DFT results

NiAl (Pm-3m), interstitial He, another low site, He next to 2 Ni and 4 Al, 1.43 Å from the nearest ideal Ni site / r²SCAN / shortest helium-nickel distance: 1.77 angstrom / shortest helium-aluminum distance: 2.18 angstrom
Ni3Si (Pm-3m, No. 221), He bound to the Ni vacancy, He coordinated by 8 Ni and 4 Si / r²SCAN / shortest helium-nickel distance: 2.45 angstrom / shortest helium-silicon distance: 2.51 angstrom / He–vacancy distance (vacancy on the nearest ideal Ni site): 0.00 angstrom